Simulation summary

Compound  Space group  Case  Theory  Remark  ω_max(Γ) [cm^-1]
AlB4N5  I-4m2, No. 119  uniaxial [110] strain of +1%  r2SCAN meta-GGA  without LO-TO splitting  1206